Computed values

When B<sub>3</sub>NP<sub>2</sub> [#44] (uniaxial [001] strain of +3.6%) is calculated with PBEsol, the lowest optical phonon at the zone centre (negative if imaginary) is 286.4 cm⁻¹, the mean lattice thermal conductivity at 300 K is 106.8 W/(m K) and the mean lattice thermal conductivity at 300 K with a single isotope of each element is 112.1 W/(m K).

When AuNi [#129] is calculated with PBEsol, the calculated band gap is 0.0 eV.

We ran optB88-vdW on Rh [#194] ((0001) in-plane biaxial strain of +2%) and found that its density of states within about 0.2 eV of the Fermi level is 1.539 states/eV per atom and its mean Fermi velocity is 3.971 10⁵ m/s.

When ordered Ba<sub>0.5</sub>Ca<sub>0.5</sub>AuAg [#164] (external pressure of 2 GPa) is calculated with HSE06, the volume is 25 Å³/atom.

We ran HSE06 on VW<sub>3</sub>C<sub>2</sub>Si<sub>2</sub> [#156] (at the lattice parameters of W<sub>3</sub>TiC<sub>2</sub>Si<sub>2</sub>) and found that its density of states within about 0.2 eV of the Fermi level is 0.415 states/eV per atom.

When RhIrSrB<sub>2</sub> [#119] is calculated with MACE-MPA-0 (machine-learned potential), the lowest optical phonon at the zone centre (negative if imaginary) is 74.61 cm⁻¹.

When ordered Na<sub>0.5</sub>Li<sub>0.5</sub>CuBr<sub>2</sub> [#23] is calculated with PBEsol (remark: doubtful: it relaxed to a cell whose proportions differ from the given one's by over 8%), the bulk modulus is 14 GPa.

When ordered Ga<sub>1.5</sub>Al<sub>0.5</sub>NP [#160] is calculated with r2SCAN+rVV10, the density of states within about 0.2 eV of the Fermi level is 0.060 states/eV per atom.

We ran r²SCAN on InScCdO<sub>4</sub> [#74] and found that its highest zone-centre vibration of the computed cell is 617.3 cm⁻¹ and its energy of mixing from CdIn2O4 and CdSc2O4 in the Fd-3m structure is 22.82 meV/atom.

When Hf<sub>3</sub>N<sub>4</sub> [#62] is calculated with r²SCAN (remark: without LO-TO splitting), the highest zone-center phonon frequency is 796 cm-1.

When AlHfSi [#153] is calculated with PBEsol, the density of states within about 0.2 eV of the Fermi level is 0.779 states/eV per atom.

When ordered Ga<sub>0.6</sub>Al<sub>0.4</sub>P<sub>0.6</sub>Sb<sub>0.4</sub> [#44] ((001) in-plane biaxial strain of -3%) is calculated with r²SCAN (remark: without LO-TO splitting), the highest zone-center phonon frequency is 432 cm-1.

We ran r²SCAN on Ni<sub>2</sub>ZrP<sub>2</sub> [#139] ((100) in-plane biaxial strain of -0.5%) and found that its volume is 13 Å³/atom.

We ran rVV10 on ZrTe2 [R-3m] and found that its volume is 32 Å³/atom.

We ran r2SCAN+D3(BJ)-ATM on ZnGa<sub>2</sub>GeO<sub>6</sub> [#146] and found that its lowest optical phonon at the zone centre (negative if imaginary) is 127.7 cm⁻¹, its mean electronic relative permittivity is 4.023, its long-wavelength refractive index (mean over directions) is 2.006 and its birefringence (extraordinary less ordinary index) is -0.030.

When Sc<sub>2</sub>S<sub>3</sub> [#167] (under biaxial strain of +1.6% in the (11-20) plane, other dimensions fixed) is calculated with HSE06, the calculated band gap is 2.6 eV. In experiments on unstrained Sc2S3 (Fddd), the band gap is 2.8 eV.